Computed values

At the rev-vdW-DF2 level, the reaction Rh(cod)(Cp)* → Rh(Cp)* + cod* on Rh(111) precovered with 10.2 H per nm² (1.57 nm² cell, cod: 1,5-cyclooctadiene) (remark: DFT didn't follow the whole path) shows a breaking Rh-C bond distance at the TS of 2.22 angstrom, an absolute value of the transition-state imaginary frequency, frozen slab of 189 cm⁻¹, a q_Bader(ads) at the TS of 0.33 e and a ZPE correction to the forward barrier of -0.14 eV.
At the rev-vdW-DF2 level, the dissociation of adsorbed Rh(C2H4)2 into adsorbed Rh(C2H4) and C2H4 on the Al/Rh-terminated RhAl(110) surface bearing 5.9 AlCl per nm² (cell cross-section 1.01 nm^2) (remark: the barrier may be too high, as the path starts above the reactants' lowest state; the layer rearranges into a higher form than its reference, and a lower one may exist; the barrier may be too low, as DFT didn't follow the whole path) shows a breaking Rh-C bond distance at the TS of 2.87 angstrom, an absolute value of the transition-state imaginary frequency, frozen slab of 21 cm⁻¹, a q_Bader(ads) at the TS of -1.00 e and a ZPE correction to the forward barrier of -0.05 eV.